r2SCAN+rVV10 run on RbLiSbCl6 in P312 finished: electron eff. mass (ab plane) = 4.7 m₀, m_e*[001] = 36 m₀